DFT results

At the rev-vdW-DF2 level, surface-bound CH3CHC on silicon-terminated Mo3Si(110) shows a closest C(ads)–Si(surf) contact of 1.86 Å, a closest C(ads)–Mo(surf) contact of 2.15 Å, a d_max(C-C) within the adsorbate of 1.51 Å and a C–H bond distance in the adsorbate of 1.10 Å.
According to optB88-vdW//rev-vdW-DF2, the reaction SiI2N(CH3)2* → N(CH3)2* + SiI2* on Si-terminated C54-TiSi2(111) (remark: the same calculation in rev-vdW-DF2 missed its lab check) has an energy barrier for the surface reaction from the adsorbed initial state of 0.57 eV.
According to r2SCAN+rVV10 on rescaled r2SCAN geometries, H diffusing interstitially in hexagonal Ta2AlC in P6_3/mmc (remark: not checked against measurements) has an activation barrier for 3D migration neglecting zero-point vibrational energy of 2.61 eV and a ZPE-corrected 3D migration barrier (ZPE from r2SCAN) of 2.71 eV.
According to LAK on r2SCAN geometries, an In atom (bonded to 6 O; 3.60 Å from the defect) at interstitial H (charge +1; as a hydroxyl; nearest metals In at 2.6 Å, In at 2.6 Å, In at 2.8 Å, In at 2.8 Å and In at 3.5 Å) in amorphous In2O3 (remark: such values missed their lab check, which had only other elements; a learned potential made the glass; the sign means little, as η is near 1) has a C_Q (e²qQ/h) of ¹¹⁵In of -155 MHz.
According to r²SCAN, an O atom (bonded to 3 Ga; 3.59 Å from the defect) at an O vacancy (charge 0; the missing O was bonded to 3 Ga; nearest metals Ga at 1.4 Å, Ga at 1.5 Å, Ga at 2.1 Å, Ga at 3.2 Å and Ga at 3.3 Å) in amorphous Ga-Zn oxide (Ga:Zn = 5:1) (remark: not checked against measurements; a learned potential made the glass; with the core hole its sign may differ) has an initial-state O 1s core-level shift (CLS) from the mean O binding energy in the defect-free film of 0.67 eV and an initial-state O 1s core-level binding energy shift relative to the same atom in the defect-free structure of 0.38 eV.
According to ωB97M-V//ωB97X-D3(BJ), gaseous NiCl2(NH3) (name: amminedichloronickel) has an energy of the optimised anion relative to the vertically formed anion of -0.08 eV.
According to PBEsol on HSE06 geometries, F on N's site next to a vacancy of Ga in wurtzite GaN in P63mc (charge +1, spin 1, about Cs symmetry, nucleus: Ga with 4 N at 1.92 to 1.95 Å, 1.92 Å from the atom with the most spin, mean of 2 alike) (remark: the ground state is unsure) has a C_Q(⁶⁹Ga) of -9.85 MHz and a ∫(ρ↑ − ρ↓) dV over the atom's Voronoi cell of -0.001 electrons.
According to r2SCAN+rVV10, the reaction C5H14NSi* + NH3 → SiMe3(NMe2) + NH2* at a full inhibitor layer of (dimethylamino)trimethylsilane (bound by SiMe3(NMe2) → SiC5H14N* + ½ H2; 1.9 per nm²) on bare Ru(0001) (1.57 nm² cell) has a H–C separation at the saddle point for the bond that forms of 1.34 Å, a d_TS(N–H) of the bond cleaved in the reaction of 1.37 Å, a smallest of the 3 scissile carbon–ruthenium bond distances at the transition state of 2.42 Å, a longest of the 3 scissile C–Ru bond lengths in the TS geometry of 3.36 Å, a d_TS(N–Ru) of the bond cleaved in the reaction of 2.39 Å and a lower bound on ν_imag of the transition state of 1372 cm^-1.